- Cs2MnF6 (Fm-3m): HSE largest spin moment on one atom 2.879 μB
- ordered W$_{0.5}$Mo$_{0.5}$Se$_2$ (Pmmn, No. 59), freestanding sheet, 2-layer slab: rev-vdW-DF2 ionization energy 5.22 eV